compound & symmetry & observed & functional & result \\
\hline
Sm$_{2}$O$_{3}$ & Ia$\bar{3}$, cubic & density 7.31 g/cm³ (cubic) & r2SCAN meta-GGA & density 7.09 g/cm³; energy above competing phases -485 meV/atom \\
Au3TaTe4 & P-43m & - & r2SCAN+rVV10 & density 8.88 g/cm³; cohesive energy 3.92 eV/atom \\
Pt$_{4}$Al & P4/m, tetragonal & - & DFT (PBEsol) & density 18.28 g/cm³; energy above competing phases 29 meV/atom; states at Fermi level 0.92 per eV per atom \\
Li$_{2}$CaMgAl$_{2}$N$_{4}$ & Pc, monoclinic & - & r2SCAN meta-GGA & density 2.93 g/cm³; energy above competing phases 42 meV/atom; cohesive energy 4.47 eV/atom \\
ThCoGaH$_{2}$ & P6$_{3}$/mmc, hexagonal & - & DFT (PBEsol) & density 9.81 g/cm³; states at Fermi level 0.90 per eV per atom \\
Rb4Sc14Se14S7 & R3 & - & r2SCAN meta-GGA & density 3.82 g/cm³; energy above competing phases 24 meV/atom; cohesive energy 4.95 eV/atom; states at Fermi level 0.27 per eV per atom \\
ordered Hf$_{1.5}$Ti$_{0.5}$Po & P4mm, tetragonal & - & r2SCAN+D4 & density 10.82 g/cm³; energy above competing phases 17 meV/atom; states at Fermi level 0.52 per eV per atom \\
In$_{4}$Nb$_{7}$Mo$_{5}$O$_{24}$ & Pm, monoclinic & - & r2SCAN meta-GGA & density 5.44 g/cm³; cohesive energy 5.95 eV/atom; states at Fermi level 0.113 per eV per atom \\